Task: estimate the r²SCAN result for a titanium-for-hafnium substitution (site 2 of 3) in Hf3 N4 Ta1 in Pmm2, No. 25 (1 of 12 replaced).
Answer: a-axis length 3.083 Å, lattice constant b 5.441 Å, lattice constant c 5.348 Å, average bond length at the dopant site (6 nearest neighbors) 2.250 Å and change in average atomic volume -0.945 %

Task: estimate the optPBE-vdW result for a zirconium-for-hafnium substitution in Hf1 Ni1 Pt1 Zn1 in I-4m2, No. 119 (1 of 8 replaced).
Answer: electronic density of states near the Fermi level (within about 0.4 eV) 0.515 states/eV per atom

Task: estimate the PET-MAD-S 1.6 (machine-learned potential) result for C1 S1 Sc4 Se2 in Cmmm, No. 65.
Answer: polycrystalline shear modulus in the Voigt-Reuss-Hill approximation 62.35 GPa, Young's modulus (Voigt–Reuss–Hill average) 153.0 GPa, maximum phonon frequency at Γ (simulation cell) 461.7 cm⁻¹, mixing enthalpy with respect to Cmmm Sc<sub>4</sub>CSe<sub>3</sub> and Cmmm Sc<sub>4</sub>CS<sub>3</sub> 54.44 meV per atom, ν<sub>VRH</sub> 0.227 and polycrystalline P-wave velocity 6.340 km/s

Q: What does HISS give for the (100) face of Co3 Fe5 in I4/mmm, No. 139 (5.9 Å thick film) (remark: doubtful: the cells may be in different spin or electronic states, so their differences needn't come from the stated change)?
A: The electronic density of states near the Fermi level (within about 0.2 eV) is 0.186 states/eV per atom and the spin polarization near E<sub>F</sub> is -3.67 %.

Q: What does PBEsol give for neutral nitrogen at an interstitial site in Fe3 Mn5 in Cmmm, No. 65 (32-atom host supercell) (remark: doubtful)?
A: The electronic density of states near the Fermi level (within about 0.4 eV) is 1.116 states/eV per atom, the spin polarization near E<sub>F</sub> is -13.98 %, the cell spin magnetic moment is 0.425 μB and the highest spin magnetic moment among all atomic sites is 1.497 μB.

Task: estimate the HSE06 result for the (100) face of Cs2 I3 Rb1 in Immm, No. 71 (5.3 Å thick film).
Answer: surface formation energy 0.13 J/m²

Task: estimate the PET-OMat-S (machine-learned potential) result for neutral hydrogen at an interstitial site in Co2 Fe1 N1 Pt1 in P4/mmm, No. 123 (30-atom simulation cell, with respect to the elemental phases).
Answer: defect formation enthalpy ΔH<sub>f</sub> 0.35 eV

Q: What does PBEsol give for the neutral magnesium self-interstitial in Mg3 Si2 in P4/mbm, No. 127 (40-atom host supercell)?
A: The electronic density of states near the Fermi level (within about 0.4 eV) is 0.316 states/eV per atom.

Task: estimate the MACE-MPA-0 (machine-learned potential) result for the (100) face of Ca1 Ir2 Ti2 in I4/mmm, No. 139 (4.2 Å thick film).
Answer: surface formation energy 1.32 J/m²

Q: What does HSE06 give for the (100) face of Ru1 Si3 Sr1 in I4mm, No. 107 (8.4 Å thick film)?
A: The theoretical VBM–CBM gap is 0.00 eV.

Task: estimate the r²SCAN result for the (100) face of gallium diiodide in C2, No. 5 (12.4 Å thick film).
Answer: surface formation energy 0.06 J/m²

Q: What does HLE17 give for the (100) face of As2 Ga2 In1 Sb1 in Imm2, No. 44 (8.4 Å thick film)?
A: The conduction band minimum below the vacuum level is 4.67 eV.

Q: What does r2SCAN+rVV10 give for a nickel-for-vanadium substitution in A15 trivanadium silicide (1 of 24 replaced)?
A: The electronic density of states near the Fermi level (within about 0.4 eV) is 0.998 states/eV per atom.

Q: What does r²SCAN give for a scandium-for-zirconium substitution (site 4 of 6) in Ir1 Sb5 Zr10 in C2, No. 5 (1 of 20 replaced)?
A: The electronic density of states near the Fermi level (within about 0.4 eV) is 0.745 states/eV per atom.

Q: What does r2SCAN+rVV10 give for a neutral vacancy on the hafnium sublattice in Fe4 Hf1 Pd1 in F-43m, No. 216 (24-atom host supercell)?
A: The electronic density of states near the Fermi level (within about 0.4 eV) is 0.674 states/eV per atom, the spin polarization near E<sub>F</sub> is -59.58 %, the cell spin magnetic moment is 41.53 μB and the highest spin magnetic moment among all atomic sites is 2.781 μB.

Q: What does SOGGA give for a neutral Ni vacancy in IrRhNiAl3 in P3m1 (36-atom cell, from the pure elements)?
A: The defect formation enthalpy ΔH<sub>f</sub> is 0.94 eV.

Q: What does LDA give for Pd2 Si2 Y1 in I4/mmm, No. 139?
A: The electronic density of states near the Fermi level (within about 0.4 eV) is 0.503 states/eV per atom.

Task: estimate the HSE06 result for a lanthanum-for-strontium substitution in Ag1 Mg1 Sr2 in Fm-3m, No. 225 (1 of 16 replaced) (remark: doubtful: it includes the strain energy of another functional's geometry).
Answer: substitutional energy -0.24 eV

Q: What does v2-sregTM give for the (010) face of C1 Hf3 N2 Nb1 in Imm2, No. 44 (11.3 Å thick film)?
A: The WF is 3.24 eV.

Q: What does HSE06 give for Li2 Na1 Rh3 S6 in R-3, No. 148?
A: The ρ is 4.537 g/cm³, the average nearest-neighbour interatomic distance is 2.455 Å, the a-axis length is 6.159 Å, the lattice constant c is 17.98 Å, the average bond length from Li to its 8 closest atoms is 2.783 Å and the average bond length from Na to its 8 closest atoms is 2.808 Å.

Q: What does r²SCAN give for a fluorine-for-oxygen substitution (site 1 of 2) in trirutile-type MgBi<sub>2</sub>O<sub>6</sub> (1 of 24 replaced)?
A: The substitutional energy is -1.95 eV.

Task: estimate the PBEsol+DMFT result for Co3 Rh1 in Pm-3m, No. 221.
Answer: largest persistent d-electron local moment in the paramagnet 0.736 μB, max. instantaneous d moment 1.639 μB and quasiparticle mass renormalization 2.055

Task: estimate the MACE-MPA-0 (machine-learned potential) result for As1 P1 Rh1 in P2<sub>1</sub>/c, No. 14.
Answer: atomic volume 16.5 Å^3/atom

Q: What does HSE12s give for the (100) face of C2 Hf1 Ta1 in P4/nmm, No. 129 (8.0 Å thick film)?
A: The WF is 3.63 eV.